| Formula | Case | Functional | Interatomic Cl-Ca distance in the activated complex (bond made by the reaction) [Å] | Interatomic Si-F distance in the activated complex (bond made by the reaction) [Å] | Si-Cl separation at the saddle point (bond broken in the reaction) [Å] | F-Ca separation at the saddle point (bond broken in the reaction) [Å] | Lower bound on the imaginary-mode wavenumber of the transition state [cm^-1] |
|---|---|---|---|---|---|---|---|
| CaF2(111) | ligand transfer F* + SiHCl(CH3)2 → Cl* + SiHF(CH3)2, which hands Cl to a top Ca atom (originally bonded to 7 F), 1.52 nm² cell | r2SCAN+rVV10 | 2.86 | 1.84 | 2.29 | 2.75 | 66 |